Simulation summary

a-GaZnO (Ga:Zn = 1:2), Zn atom (bonded to 4 O; 2.44 Å from the defect) at an O vacancy holding one H (charge -1; as H on metal; the missing O was bonded to 1 Ga and 3 Zn; nearest metals Zn at 1.3 Å, Ga at 1.7 Å, Zn at 2.0 Å, Zn at 2.1 Å and Zn at 3.2 Å) by r2SCAN (remark: not checked against measurements; a learned potential made the glass; it may ionize in a larger cell; metals trap two of the electrons, and in HSE06 such forms are almost never as stable as charge +1; without the cell's charged background, about 0.2 eV higher per unit of positive charge; with the core hole its sign may differ) -> initial-state Zn 1s core-level binding energy shift relative to the Zn average in the defect-free film -0.13 eV, initial-state contribution to the Zn 1s binding energy shift, referenced to the same atom with no defect present -0.09 eV
a-InZnO (In:Zn = 1:5), Zn atom (bonded to 4 O; 3.81 Å from the defect) at an O vacancy holding two H (charge +2; as one H on metal and a hydroxyl; the missing O was bonded to 2 In and 2 Zn; nearest metals Zn at 1.8 Å, In at 2.4 Å, In at 2.4 Å, Zn at 2.8 Å and Zn at 3.6 Å) by r2SCAN (remark: not checked against measurements; a learned potential made the glass; without the cell's charged background, about 0.2 eV higher per unit of positive charge; with the core hole its sign may differ) -> initial-state Zn 1s core-level binding energy shift relative to the Zn average in the defect-free film 0.12 eV, initial-state contribution to the Zn 1s binding energy shift, referenced to the same atom with no defect present 0.15 eV
non-crystalline In–Ga–Zn oxide with [In]:[Ga]:[Zn] = 2:1:3, Zn atom (bonded to 3 O; to 4 O without the defect; 2.65 Å from the defect) at an O vacancy holding one H (charge +1; as H on metal; the missing O was bonded to 2 In and 2 Zn; nearest metals Zn at 1.8 Å, In at 2.0 Å, In at 2.5 Å, Zn at 2.7 Å and In at 3.5 Å) by r2SCAN (remark: not checked against measurements; a learned potential made the glass; without the cell's charged background, about 0.2 eV higher per unit of positive charge; with the core hole its sign may differ) -> initial-state Zn 1s core-level binding energy shift relative to the Zn average in the defect-free film 0.79 eV, initial-state contribution to the Zn 1s binding energy shift, referenced to the same atom with no defect present 0.89 eV
non-crystalline In–Ga–Zn oxide with [In]:[Ga]:[Zn] = 2:1:2, Zn atom (bonded to 5 O; 2.50 Å from the defect) at interstitial H (charge -1; as a hydroxyl; nearest metals Zn at 2.4 Å, Zn at 2.5 Å, In at 2.7 Å, In at 2.9 Å and In at 3.0 Å) by r2SCAN (remark: not checked against measurements; a learned potential made the glass; it may ionize in a larger cell; metals trap two of the electrons, and in HSE06 such forms are almost never as stable as charge +1; includes a lasting rearrangement of the glass; without the cell's charged background, about 0.2 eV higher per unit of positive charge; with the core hole its sign may differ) -> initial-state Zn 1s core-level binding energy shift relative to the Zn average in the defect-free film -0.47 eV, initial-state contribution to the Zn 1s binding energy shift, referenced to the same atom with no defect present -0.24 eV